Calculated properties

Crystal  Case  Method  Remark  Result
a shorted capacitor of tetragonal (P42/nmc) Hf0.5Zr0.5O2 (100) between Mo(110) electrodes  8 cation planes thick, ordered alloy, clamped to the polar phase's lattice, pseudocubic indices, fourfold axis in the plane along the polar phase's long axis, bcc Mo strained to fit the film, abrupt single-domain model  LDA on r2SCAN+rVV10 geometries  not checked against measurements  energy relative to the same capacitor with a polar film 37 meV per formula unit; part of the energy relative to the polar capacitor that comes from the two interfaces and the field -0.20 J/m²
a shorted capacitor of tetragonal (P42/nmc) ZrO2 (100) between W(110) electrodes  8 cation planes thick, clamped to the polar phase's lattice, pseudocubic indices, fourfold axis in the plane along the polar phase's long axis, bcc W strained to fit the film, abrupt single-domain model  RPBE on r2SCAN+rVV10 geometries  not checked against measurements  energy relative to the same capacitor with a polar film 66 meV per formula unit; part of the energy relative to the polar capacitor that comes from the two interfaces and the field 0.22 J/m²
(100)-oriented tetragonal Hf0.5Zr0.5O2 film (P42/nmc) sandwiched between short-circuited silicon-terminated CoSi2(001) electrodes  8 cation planes thick, ordered alloy, clamped to the polar phase's lattice, pseudocubic indices, fourfold axis in the plane along the polar phase's long axis, fluorite-type CoSi2 strained to fit the film, abrupt single-domain model  RPBE on r2SCAN+rVV10 geometries  not checked against measurements; the electrode is strained by up to 5.1%; the film didn't stay uniform, so its phase and any polarization are only the starting ones  energy relative to the same capacitor with a polar film 35 meV per formula unit